Relaxed structures from a DFT study of these cases:
- a Si vacancy with added 3 H near the interface of nitrided SiO2 on 4H-SiC(11-20)
- a Si vacancy near the interface of nitrided SiO2 on 4H-SiC(11-20)

They can include metastable forms and reference structures, such as a clean host or a free molecule. Learned potentials proposed many of the starting structures, and made any amorphous part.

A periodic cell (C68H7N12O60Si106, charge +4, net moment 1 μB), relaxed in r2SCAN:
253
Lattice="10.6618 0 0 0 10.0772 0 0.2082 1.0451 27.3764" pbc="T T T"
Si 2.638 0.172 0.584
C 2.732 2.129 0.555
Si 0.958 2.88 0.62
Si 8.021 0.396 0.719
Si 9.958 5.387 0.67
Si 6.197 7.817 0.694
C 6.307 9.689 0.699
Si 6.28 2.852 0.77
N 0.881 4.642 0.849
Si 4.594 5.285 0.762
Si 0.937 7.844 0.757
N 7.863 2.146 0.907
N 6.218 4.604 0.894
N 4.628 7.036 0.906
N 10.014 7.136 0.899
N 1.01 9.605 0.85
C 0.05 2.127 2.13
C 8.941 4.667 2.12
C 7.207 7.172 2.147
C 3.622 9.658 2.127
Si 0.078 0.24 2.157
Si 5.379 0.264 2.188
C 5.355 2.146 2.243
Si 3.59 2.744 2.186
Si 8.922 2.777 2.161
C 3.588 4.64 2.215
Si 1.827 5.273 2.186
Si 7.172 5.285 2.182
C 1.877 7.154 2.216
Si 3.647 7.753 2.194
Si 8.981 7.799 2.167
C 8.966 9.699 2.16
Si 2.723 0.218 3.694
Si 8.073 0.248 3.72
C 2.701 2.117 3.728
Si 0.926 2.752 3.704
Si 6.279 2.767 3.747
C 0.94 4.643 3.746
Si 4.5 5.274 3.743
Si 9.828 5.282 3.707
C 9.834 7.182 3.748
Si 0.96 7.793 3.736
Si 6.301 7.797 3.714
C 0.943 9.685 3.742
C 6.291 9.689 3.733
C 8.07 2.149 3.75
C 6.29 4.659 3.757
C 4.521 7.174 3.767
Si 0.063 0.239 5.264
Si 5.395 0.24 5.257
C 0.057 2.131 5.278
C 5.386 2.132 5.293
Si 3.607 2.751 5.256
Si 8.946 2.76 5.269
C 3.61 4.64 5.292
C 8.944 4.648 5.273
Si 1.833 5.272 5.263
Si 7.171 5.281 5.269
C 1.846 7.168 5.288
C 7.179 7.176 5.277
Si 3.621 7.797 5.272
Si 8.953 7.798 5.265
C 3.617 9.684 5.272
C 8.949 9.686 5.285
C 2.723 2.133 6.831
C 8.052 2.132 6.833
Si 0.947 2.756 6.796
Si 6.277 2.758 6.804
C 0.949 4.643 6.826
C 6.28 4.646 6.83
Si 4.505 5.276 6.804
Si 9.839 5.276 6.791
C 4.51 7.172 6.836
C 9.843 7.169 6.822
Si 0.956 7.795 6.798
Si 6.284 7.798 6.79
C 0.95 9.683 6.835
C 6.279 9.684 6.828
Si 2.722 10.319 6.795
Si 8.055 10.318 6.8
Si 3.611 2.764 8.347
Si 8.944 2.752 8.342
Si 1.841 5.274 8.334
Si 7.176 5.278 8.331
C 7.174 7.173 8.349
Si 3.622 7.802 8.341
Si 8.952 7.789 8.326
Si 5.385 10.316 8.336
Si 10.713 10.316 8.347
C 5.386 2.132 8.372
C 10.718 2.129 8.366
C 8.946 4.638 8.36
C 3.618 4.65 8.373
C 1.853 7.17 8.36
C 3.608 9.691 8.381
C 8.941 9.677 8.374
C 8.042 2.117 9.916
C 2.714 2.153 9.937
Si 0.93 2.751 9.885
Si 6.276 2.768 9.868
C 0.955 4.636 9.901
C 6.286 4.659 9.908
Si 4.513 5.282 9.878
Si 9.841 5.257 9.867
C 4.536 7.181 9.937
C 9.851 7.154 9.885
Si 0.955 7.791 9.856
Si 6.317 7.772 9.875
C 0.932 9.68 9.935
C 6.279 9.662 9.933
Si 2.695 10.341 9.881
Si 8.048 10.308 9.881
N 7.275 7.098 11.265
C 5.386 2.162 11.444
Si 8.914 2.717 11.436
C 8.931 4.614 11.446
Si 1.853 5.263 11.401
Si 7.189 5.313 11.391
C 1.849 7.173 11.419
Si 8.939 7.736 11.375
Si 3.593 7.854 11.376
Si 5.331 10.349 11.365
C 10.696 2.107 11.456
Si 3.595 2.791 11.459
C 3.657 4.698 11.468
C 8.909 9.624 11.473
C 3.573 9.724 11.478
Si 10.696 10.292 11.46
Si 9.87 5.213 12.93
C 9.852 7.111 12.924
Si 0.964 7.768 12.937
Si 0.886 2.701 13.003
Si 6.268 2.816 12.956
C 0.958 4.604 12.963
C 6.343 4.745 13.028
Si 4.566 5.352 12.984
C 4.654 7.353 13.046
C 6.166 9.547 13.035
Si 8.002 10.208 12.964
Si 2.672 10.359 13.012
C 7.981 2.048 13.06
C 2.672 2.163 13.088
C 5.842 8.143 13.079
C 0.926 9.647 13.097
N 2.01 7.1 14.213
N 10.567 1.947 14.337
N 5.229 2.198 14.263
N 3.551 4.718 14.333
Si 5.233 10.541 14.35
Si 1.885 5.352 14.372
Si 8.892 7.502 14.439
Si 3.508 7.879 14.444
N 8.934 9.451 14.436
Si 8.999 2.708 14.518
Si 3.64 2.945 14.501
Si 7.386 5.422 14.478
C 9.074 4.583 14.565
C 3.61 9.714 14.595
Si 10.671 10.299 14.592
H 8.467 9.7 15.314
H 3.061 10.097 15.464
H 6.89 1.269 15.629
O 6.432 10.469 15.645
O 1.01 5.103 15.731
O 9.762 7.021 15.748
H 8.381 2.193 15.793
O 6.518 5.116 15.818
H 3.956 6.111 15.866
O 4.106 7.106 15.899
O 3.212 2.611 16.046
Si 10.068 5.402 15.967
O 0.428 9.876 16.105
O 4.227 4.771 17.105
Si 5.841 5.072 17.273
O 5.051 9.074 17.274
Si 6.329 10.027 17.313
O 9.588 4.981 17.43
Si 3.338 3.429 17.475
Si 4.611 7.546 17.52
O 7.718 9.344 17.604
O 5.865 6.602 17.821
Si 0.547 10.023 17.762
O 6.235 1.384 17.918
O 0.435 1.512 18.071
O 1.891 3.666 18.092
O 6.491 3.965 18.212
O 1.97 9.465 18.282
O 3.353 7.334 18.441
O 10.05 9.205 18.544
O 4.215 2.69 18.614
Si 5.808 2.637 18.857
Si 0.96 2.702 19.044
Si 9.89 5.035 19.04
Si 8.524 9.309 19.068
O 0.437 6.081 19.319
Si 2.733 8.536 19.389
O 10.33 3.549 19.489
O 7.866 8.041 19.79
O 8.598 5.529 19.875
O 8.237 10.652 19.908
O 4.055 9.243 19.987
O 1.841 2.143 20.249
O 6.34 2.41 20.319
O 1.774 7.95 20.523
Si 0.649 6.811 20.773
Si 8.415 6.879 20.794
Si 7.233 1.235 21.032
O 9.883 7.448 21.205
O 6.17 10.151 21.421
Si 4.593 9.747 21.466
O 3.746 1.001 21.729
Si 2.36 1.817 21.75
O 1.028 5.723 21.891
O 7.441 6.625 22.025
O 8.111 1.955 22.159
O 1.187 0.952 22.449
O 4.322 8.553 22.498
O 2.687 3.142 22.609
O 9.711 4.116 22.648
O 7.028 4.213 22.926
Si 8.36 3.291 23.081
Si 0.201 5.157 23.186
Si 6.837 5.783 23.308
O 5.302 6.293 23.553
Si 4.946 7.87 23.841
O 10.19 6.374 23.969
O 6.396 8.536 24.031
Si 1.022 10.836 24.059
Si 2.348 3.383 24.185
O 1.258 4.557 24.229
O 10.132 10.723 24.411
O 1.915 9.584 24.506
O 8.608 2.803 24.602
O 7.703 5.98 24.662
O 1.65 2.059 24.791
O 8.886 8.267 25.035
O 7.561 10.534 25
O 3.636 3.721 25.075
Si 9.105 6.671 25.115
O 4.008 8.223 25.116
Si 8.904 1.328 25.198
Si 7.43 8.944 25.183
Si 2.851 9.171 25.759
Si 4.062 3.986 26.607
O 9.542 6.125 26.574
O 6.899 8.4 26.605
O 3.396 10.488 26.607
O 9.185 1.291 26.784
O 5.611 3.466 26.827
H 0.412 3.609 26.77
O 4.121 5.615 26.835
O 1.891 8.366 26.786
H 5.976 11.086 27.185

A periodic cell (C68H7N12O60Si106, charge +4, net moment 1 μB), relaxed in r2SCAN:
253
Lattice="10.6618 0 0 0 10.0772 0 0.2082 1.0451 27.3764" pbc="T T T"
Si 2.629 0.183 0.585
C 2.723 2.143 0.558
Si 0.949 2.895 0.621
Si 8.01 0.411 0.717
Si 9.948 5.401 0.666
Si 6.189 7.832 0.696
C 6.297 9.703 0.698
Si 6.271 2.868 0.77
N 0.871 4.656 0.849
Si 4.585 5.301 0.765
Si 0.926 7.857 0.762
N 7.854 2.161 0.907
N 6.209 4.62 0.895
N 4.619 7.052 0.908
N 10.002 7.149 0.899
N 1 9.619 0.85
C 0.041 2.143 2.131
C 8.931 4.682 2.12
C 7.198 7.188 2.15
C 3.613 9.674 2.128
Si 0.069 0.256 2.157
Si 5.369 0.28 2.187
C 5.346 2.162 2.244
Si 3.581 2.759 2.187
Si 8.912 2.792 2.16
C 3.579 4.656 2.216
Si 1.817 5.289 2.186
Si 7.163 5.301 2.182
C 1.868 7.169 2.219
Si 3.638 7.769 2.195
Si 8.972 7.815 2.167
C 8.957 9.715 2.158
Si 2.714 0.235 3.694
Si 8.064 0.265 3.719
C 2.692 2.134 3.728
Si 0.918 2.768 3.704
Si 6.27 2.784 3.747
C 0.931 4.66 3.746
Si 4.492 5.291 3.744
Si 9.819 5.299 3.706
C 9.826 7.199 3.749
Si 0.951 7.81 3.738
Si 6.292 7.814 3.714
C 0.934 9.702 3.742
C 6.282 9.706 3.732
C 8.061 2.166 3.75
C 6.281 4.676 3.758
C 4.513 7.191 3.768
Si 0.054 0.257 5.264
Si 5.387 0.258 5.255
C 0.048 2.15 5.279
C 5.378 2.151 5.294
Si 3.599 2.769 5.256
Si 8.938 2.778 5.269
C 3.602 4.658 5.293
C 8.937 4.666 5.273
Si 1.825 5.29 5.263
Si 7.163 5.3 5.269
C 1.838 7.187 5.29
C 7.171 7.193 5.277
Si 3.613 7.815 5.272
Si 8.945 7.817 5.265
C 3.609 9.703 5.27
C 8.94 9.704 5.283
Si 2.715 0.261 6.793
Si 8.047 0.26 6.798
C 2.715 2.152 6.83
C 8.045 2.151 6.833
Si 0.939 2.775 6.796
Si 6.27 2.777 6.804
C 0.941 4.662 6.826
C 6.272 4.665 6.83
Si 4.497 5.296 6.804
Si 9.831 5.295 6.791
C 4.502 7.192 6.836
C 9.835 7.189 6.823
Si 0.948 7.815 6.798
Si 6.275 7.818 6.789
C 0.942 9.702 6.834
C 6.27 9.704 6.824
Si 3.605 2.784 8.346
Si 8.937 2.772 8.342
Si 1.834 5.294 8.333
Si 7.169 5.299 8.33
C 7.165 7.193 8.349
Si 3.615 7.823 8.34
Si 8.944 7.81 8.326
Si 5.379 10.335 8.333
Si 10.706 10.336 8.346
C 10.711 2.149 8.366
C 5.379 2.152 8.373
C 3.611 4.671 8.373
C 8.939 4.659 8.36
C 1.845 7.19 8.361
C 3.6 9.711 8.378
C 8.933 9.697 8.372
C 8.037 2.139 9.918
C 2.709 2.175 9.933
Si 0.925 2.771 9.884
Si 6.27 2.787 9.871
C 0.949 4.657 9.902
C 6.278 4.678 9.909
Si 4.506 5.306 9.876
Si 9.837 5.279 9.866
C 4.528 7.203 9.937
C 9.844 7.175 9.889
Si 0.947 7.814 9.855
Si 6.308 7.796 9.873
C 0.924 9.702 9.933
C 6.271 9.686 9.924
Si 8.04 10.329 9.879
Si 2.689 10.361 9.878
N 7.27 7.117 11.263
C 5.379 2.181 11.448
Si 8.911 2.736 11.439
C 8.929 4.637 11.448
Si 1.847 5.286 11.401
Si 7.188 5.336 11.38
C 1.837 7.194 11.419
Si 8.929 7.763 11.374
Si 3.583 7.879 11.376
Si 5.323 10.365 11.364
C 10.694 2.129 11.456
Si 3.591 2.813 11.453
C 3.653 4.723 11.468
C 8.902 9.647 11.47
C 3.562 9.747 11.468
Si 10.691 10.313 11.459
Si 9.871 5.235 12.928
C 9.836 7.134 12.938
Si 0.963 7.796 12.94
Si 0.886 2.72 13.001
Si 6.269 2.817 12.958
C 0.957 4.627 12.969
C 6.337 4.764 13.03
Si 4.556 5.386 12.981
C 4.644 7.385 13.044
C 6.151 9.582 12.987
Si 7.987 10.23 12.961
Si 2.678 10.383 13.01
C 7.987 2.07 13.057
C 2.674 2.188 13.072
C 5.826 8.191 13.068
C 0.922 9.671 13.093
N 2.012 7.128 14.216
N 10.579 1.964 14.337
N 5.256 2.254 14.316
N 3.554 4.742 14.338
Si 1.888 5.379 14.375
Si 7.422 5.457 14.416
Si 3.503 7.938 14.441
N 8.919 9.469 14.44
Si 5.301 10.55 14.425
Si 8.999 2.705 14.536
Si 3.633 2.958 14.482
Si 8.925 7.567 14.466
C 9.071 4.597 14.564
C 3.612 9.767 14.573
Si 10.674 10.317 14.596
H 8.407 9.761 15.282
H 3.062 10.139 15.446
H 6.184 3.85 15.511
O 6.415 10.201 15.547
O 1.009 5.131 15.736
H 8.415 2.216 15.812
O 6.447 4.757 15.814
O 9.753 7.037 15.773
H 3.879 6.225 15.933
O 4.081 7.202 15.93
O 3.17 2.629 16.017
Si 10.066 5.411 15.971
O 0.425 9.86 16.099
O 4.173 4.762 17.16
Si 6.409 10.088 17.158
Si 5.757 5.04 17.372
O 9.565 4.962 17.42
Si 3.301 3.377 17.473
Si 4.693 7.629 17.529
O 5.112 9.152 17.453
O 5.952 6.61 17.603
O 7.768 9.381 17.57
O 6.338 1.48 17.74
Si 0.562 9.945 17.763
O 0.49 1.428 18.109
O 1.87 3.625 18.108
O 1.982 9.325 18.229
O 6.427 4.005 18.346
O 4.211 2.589 18.546
O 3.515 7.295 18.524
O 10.065 9.145 18.556
Si 5.806 2.557 18.814
Si 9.876 4.98 19.037
Si 8.519 9.27 19.037
Si 0.958 2.647 19.067
O 0.433 6.01 19.315
Si 2.759 8.485 19.4
O 10.301 3.481 19.464
O 7.856 7.98 19.728
O 8.588 5.476 19.874
O 8.241 10.58 19.933
O 3.988 9.293 20.043
O 1.862 2.139 20.276
O 6.291 2.278 20.278
O 1.781 7.876 20.504
Si 0.639 6.76 20.761
Si 8.402 6.846 20.767
Si 7.22 1.162 21.037
O 9.873 7.411 21.173
Si 4.572 9.747 21.512
O 6.165 10.087 21.466
O 3.772 1.025 21.81
Si 2.372 1.82 21.783
O 1.01 5.685 21.893
O 7.426 6.612 22.004
O 8.078 1.942 22.14
O 1.193 0.948 22.463
O 4.283 8.541 22.527
O 2.666 3.161 22.626
O 9.685 4.098 22.636
O 7.005 4.206 22.91
Si 8.331 3.275 23.064
Si 10.835 5.135 23.186
Si 6.824 5.776 23.295
O 5.29 6.284 23.55
Si 4.928 7.857 23.857
O 10.168 6.365 23.954
O 6.378 8.524 24.04
Si 1.02 10.831 24.072
Si 2.326 3.386 24.203
O 1.213 4.538 24.248
O 10.127 10.725 24.416
O 1.909 9.576 24.517
O 8.582 2.794 24.587
O 7.691 5.971 24.65
O 1.654 2.05 24.808
O 8.873 8.261 25.026
O 7.552 10.527 24.994
O 3.616 3.743 25.082
Si 9.091 6.665 25.106
O 4.001 8.212 25.139
Si 8.891 1.326 25.193
Si 7.419 8.938 25.183
Si 2.846 9.169 25.77
Si 4.051 4.003 26.611
O 9.532 6.132 26.57
O 6.897 8.406 26.612
O 3.389 10.491 26.613
O 9.169 1.303 26.779
O 5.601 3.482 26.827
H 0.404 3.622 26.772
O 4.111 5.631 26.839
O 1.881 8.369 26.797
H 5.966 11.099 27.184

A periodic cell (C68H7N12O60Si106, charge +3, net moment 2 μB), relaxed in r2SCAN:
253
Lattice="10.6618 0 0 0 10.0772 0 0.2082 1.0451 27.3764" pbc="T T T"
Si 2.639 0.169 0.583
C 2.731 2.126 0.553
Si 0.957 2.876 0.619
Si 8.021 0.393 0.717
Si 9.959 5.383 0.666
Si 6.198 7.813 0.693
C 6.307 9.685 0.697
Si 6.277 2.848 0.767
N 0.881 4.638 0.846
Si 4.594 5.281 0.76
Si 0.939 7.84 0.756
N 1.011 9.601 0.848
N 7.86 2.143 0.905
N 6.218 4.6 0.89
N 4.628 7.032 0.904
N 10.016 7.132 0.896
C 0.049 2.123 2.127
C 8.941 4.662 2.117
C 7.209 7.167 2.144
C 3.623 9.655 2.124
Si 0.079 0.235 2.156
Si 5.379 0.26 2.186
C 5.354 2.142 2.239
Si 3.589 2.74 2.185
Si 8.921 2.772 2.159
C 3.589 4.636 2.212
Si 1.827 5.269 2.185
Si 7.172 5.281 2.179
C 1.879 7.149 2.214
Si 3.648 7.749 2.193
Si 8.983 7.795 2.164
C 8.967 9.695 2.156
Si 2.724 0.214 3.694
Si 8.074 0.243 3.719
C 2.701 2.112 3.724
C 8.07 2.144 3.746
Si 0.926 2.747 3.704
Si 6.279 2.761 3.745
C 0.941 4.639 3.743
Si 4.501 5.269 3.742
Si 9.829 5.277 3.705
C 9.836 7.177 3.744
Si 0.962 7.788 3.736
Si 6.303 7.793 3.711
C 0.944 9.681 3.738
C 6.291 9.684 3.728
C 6.291 4.654 3.752
C 4.523 7.17 3.763
Si 0.065 0.234 5.265
Si 5.396 0.234 5.255
C 0.057 2.126 5.274
C 5.387 2.127 5.287
Si 3.607 2.745 5.256
Si 8.947 2.754 5.269
C 3.612 4.635 5.287
C 8.947 4.643 5.268
Si 1.835 5.266 5.264
Si 7.173 5.275 5.266
C 1.848 7.163 5.285
C 7.183 7.169 5.271
Si 3.624 7.792 5.271
Si 8.956 7.793 5.263
C 3.618 9.68 5.267
C 8.95 9.681 5.279
C 2.724 2.128 6.824
C 8.053 2.126 6.827
Si 0.948 2.75 6.798
Si 6.277 2.75 6.803
C 0.953 4.638 6.822
C 6.281 4.639 6.822
Si 4.505 5.27 6.805
Si 9.843 5.269 6.79
C 4.512 7.168 6.831
C 9.847 7.163 6.815
Si 0.961 7.79 6.8
Si 6.284 7.793 6.781
C 0.951 9.678 6.831
C 6.279 9.678 6.82
Si 2.724 10.313 6.797
Si 8.056 10.312 6.799
Si 8.945 2.742 8.342
Si 3.609 2.757 8.349
Si 1.845 5.267 8.338
Si 7.18 5.265 8.324
C 7.184 7.162 8.339
Si 3.624 7.798 8.345
Si 8.96 7.787 8.319
Si 5.383 10.309 8.334
C 5.386 2.124 8.362
C 10.719 2.124 8.361
C 3.623 4.645 8.366
C 8.95 4.631 8.352
C 1.856 7.164 8.356
C 3.607 9.686 8.373
C 8.944 9.672 8.367
Si 10.719 10.31 8.351
Si 6.285 7.792 9.812
C 2.716 2.147 9.927
C 8.043 2.11 9.91
Si 0.936 2.745 9.887
Si 6.271 2.752 9.869
C 0.96 4.631 9.9
C 6.289 4.647 9.89
Si 9.851 5.244 9.864
Si 4.509 5.279 9.883
C 9.856 7.145 9.868
C 4.537 7.178 9.929
Si 0.971 7.787 9.865
C 0.932 9.676 9.931
C 6.278 9.66 9.918
Si 2.706 10.331 9.894
Si 8.049 10.3 9.879
N 7.303 7.077 11.248
C 5.383 2.167 11.433
Si 8.92 2.704 11.438
C 8.945 4.603 11.436
Si 7.197 5.225 11.384
Si 1.855 5.265 11.414
C 1.847 7.173 11.416
Si 3.615 7.836 11.426
Si 9.02 7.755 11.371
Si 5.348 10.342 11.394
C 10.7 2.104 11.451
Si 3.592 2.794 11.458
C 3.657 4.699 11.459
C 8.905 9.625 11.471
C 3.576 9.72 11.465
Si 10.705 10.29 11.469
H 6.792 7.444 12.114
Si 9.878 5.211 12.938
C 9.855 7.111 12.923
C 7.982 2.063 13.046
Si 0.896 2.709 13.003
Si 6.254 2.819 12.961
C 0.962 4.611 12.974
C 6.336 4.76 13.012
Si 4.539 5.383 13.003
Si 0.985 7.763 12.96
C 6.143 9.629 13.022
Si 7.966 10.225 12.963
Si 2.681 10.357 13.012
C 2.672 2.162 13.065
C 4.578 7.351 13.052
C 0.922 9.647 13.089
C 5.794 8.188 13.193
N 1.989 7.109 14.238
N 10.565 1.948 14.325
N 5.228 2.224 14.27
N 3.536 4.692 14.299
Si 1.908 5.37 14.408
Si 8.878 7.506 14.439
N 8.917 9.456 14.426
Si 5.224 10.556 14.365
Si 8.999 2.712 14.513
Si 3.631 2.951 14.491
Si 7.371 5.419 14.484
Si 3.528 7.861 14.532
C 9.067 4.586 14.559
C 3.592 9.738 14.566
Si 10.662 10.299 14.585
H 8.449 9.703 15.305
H 3.049 10.126 15.437
H 6.845 1.272 15.657
O 0.998 5.086 15.74
O 9.748 7.018 15.745
O 6.405 10.466 15.67
H 8.385 2.192 15.783
O 6.505 5.089 15.803
O 4.136 7.285 15.906
O 3.174 2.59 16.021
Si 10.065 5.398 15.966
O 0.4 9.876 16.102
O 4.187 4.738 17.113
Si 5.765 5.116 17.239
Si 6.332 10.053 17.349
O 9.583 4.974 17.43
Si 4.571 7.585 17.432
O 5.042 9.153 17.445
Si 3.34 3.399 17.455
O 7.728 9.352 17.601
O 5.834 6.638 17.774
Si 0.534 10.007 17.759
O 6.364 1.449 17.892
O 0.401 1.492 18.085
O 1.896 3.624 18.097
O 6.448 4.037 18.216
O 1.957 9.463 18.276
O 3.378 7.352 18.464
O 4.23 2.611 18.563
O 10.05 9.181 18.553
Si 5.826 2.67 18.817
Si 0.957 2.679 19.04
Si 9.889 5.02 19.036
Si 8.52 9.299 19.06
O 0.434 6.067 19.319
Si 2.735 8.536 19.377
O 10.335 3.538 19.496
O 7.866 8.032 19.79
O 8.603 5.511 19.886
O 8.237 10.635 19.92
O 3.991 9.309 20.028
O 1.838 2.119 20.253
O 6.343 2.426 20.293
O 1.766 7.95 20.515
Si 0.651 6.808 20.762
Si 8.416 6.869 20.784
Si 7.22 1.246 21.009
O 9.883 7.432 21.21
O 6.152 10.175 21.424
Si 4.573 9.777 21.479
O 3.747 1.032 21.814
Si 2.349 1.823 21.756
O 1.031 5.726 21.895
O 7.446 6.623 22.026
O 8.099 1.961 22.149
O 1.174 0.957 22.456
O 4.321 8.569 22.509
O 2.642 3.166 22.607
O 9.704 4.121 22.651
O 7.021 4.214 22.937
Si 8.353 3.29 23.07
Si 0.196 5.164 23.179
Si 6.837 5.787 23.303
O 5.303 6.298 23.554
Si 4.948 7.877 23.835
O 10.185 6.382 23.966
O 6.4 8.537 24.033
Si 1.018 10.838 24.061
Si 2.325 3.391 24.185
O 1.236 4.565 24.246
O 10.13 10.715 24.421
O 1.914 9.587 24.511
O 8.606 2.799 24.594
O 7.698 5.986 24.664
O 1.641 2.062 24.799
O 8.888 8.269 25.045
O 7.557 10.534 25.012
O 3.621 3.724 25.073
Si 9.102 6.671 25.111
O 4.014 8.225 25.119
Si 8.902 1.329 25.195
Si 7.431 8.942 25.184
Si 2.854 9.171 25.756
Si 4.056 3.984 26.601
O 9.541 6.122 26.572
O 6.898 8.395 26.606
O 3.398 10.487 26.607
O 9.185 1.297 26.782
O 5.606 3.464 26.823
H 0.411 3.607 26.77
O 4.119 5.612 26.834
O 1.896 8.364 26.786
H 5.977 11.08 27.182
